Calculated properties

DFT-r2SCAN run on C1 Ga1 Nb3 (Cmcm, No. 63) finished: bulk elastic modulus = 209 GPa
DFT-r2SCAN run on Ru2 Te2 Ti1 Zr1 (P-4m2, No. 115) finished: atomic volume = 19.9 Å³/atom
DFT-r2SCAN run on AuO2 (Pnnm) finished: magnetic moment = 0.00 Bohr magnetons per atom
the RPA on the rivals' mixture (on r2SCAN's orbitals) run on P4 Ti1 W1 (Cm, No. 8) finished: ΔE_RPA relative to the competing phase mixture = -5 meV atom⁻¹
r2SCAN+rVV10 run on K5Na2Ca2Te3 (P-3m1) finished: atomic volume = 48.6 Å³/atom
DFT-r2SCAN run on As2 Mg1 Zn2 (P-3m1, No. 164) finished: atomic volume = 19.0 Å³/atom
r2SCAN's bands fitted to HSE06's (with spin-orbit coupling) run on S2 Te1 Zn3 (Cc, No. 9) finished: HSE06 band gap of the underlying bands, including spin–orbit coupling = 2.47 eV
DFT-r2SCAN run on Be2 Mg1 N6 Ti4 (P3m1, No. 156) finished: formation energy = -1.55 eV per atom
DFT-HSE06 run on In2 Se3 (Cmc2_1, No. 36), carriers: electrons finished: minimum vertical separation between the two lowest conduction bands near the CBM (HSE06, up to 5 eV) = 0.30 eV, limited electron density-of-states effective mass (HSE06) = 0.52 m_e
DFT-PBEsol run on Hf1 Mg1 N3 Nb1 (Imm2, No. 44) finished: atomic volume = 10.6 Å³/atom
DFT-r2SCAN run on Mn1 Ni3 Sb3 Ti2 (Amm2, No. 38) finished: formation energy = -0.34 eV per atom
r2SCAN+rVV10 run on Cu3 Ge4 Li8 Zn1(111) surface (P-43m, No. 215) finished: surface formation energy = 0.95 J m-2
DFT-r2SCAN run on Ge1 Li1 Sc1 (P-62m, No. 189) (remark: only rough, in a semimetal) finished: second-highest principal plasma energy divided by the highest = 0.63
DFT-r2SCAN run on B2 Fe3 Ni3 (P2_1, No. 4) finished: bulk elastic modulus = 210 GPa
AMSET without the carriers' screening of phonons (r2SCAN's bands fitted to HSE06's, with spin-orbit coupling) run on Cd2GeTe4 (I-4), temperature: 600, bands: hse06, carriers: electrons, doping: 19 finished: thermoelectric power from AMSET for 10¹⁹ electrons/cm³ at 600 K = -282 uV/K, AMSET power factor at 600 K and optimal electron doping = 14.1 μW/(cm K²), peak n-type thermoelectric power factor S²σ at 600 K along the most favorable axis, from AMSET = 14.6 μW/(cm K²), AMSET n-type PF_best/PF_worst at 600 K and the optimal doping for the best axis = 1.1, peak n-type ZT at 600 K with an assumed lattice thermal conductivity = 0.59
r2SCAN+rVV10 run on As2 Ga3 Ge1 Sb1 (Pmn2_1, No. 31) finished: mass per unit volume = 5.44 g/cm³, energy above the convex hull of competing phases = 27 meV atom⁻¹, atomisation energy per atom = 3.44 eV per atom